Calculations on Co2TaMg (Fm-3m) with r2SCAN yield a density of states N(E) averaged over approximately EF ± 0.2 eV of 0.347 states/eV per atom, a mean magnitude of the group velocity on the Fermi surface of 4.440 10⁵ m/s, a spin polarization around the Fermi energy of 91.16 %, an arithmetic mean of the Voigt and Reuss shear moduli of 97.51 GPa, an E_VRH of 246.2 GPa and an elastic stiffness constant C11 of 280.7 GPa.